r2SCAN+rVV10 run on low-cristobalite SiO2(101) surface with 4.9 F per 100 Å², etch step (*O)SiF3 + CF3(g) → *O• + SiF3(CF3)(g) (CF3• breaking the last Si-O back bond, from the Si side; once the site has reacted with 2 HF), computational cell spanning 1.63 nm² in the surface plane (remark: this method missed its lab check on barriers; a lower path may exist; semilocal DFT tends to lower or remove radicals' barriers) finished: E_a (from the adsorbed state) = 2.54 eV, barrier height relative to the separated reactants = 2.36 eV, E_a,rev (from adsorbed products) = 0.15 eV, overall energy barrier (largest increase from any state to a subsequent one, including desorption) = 2.82 eV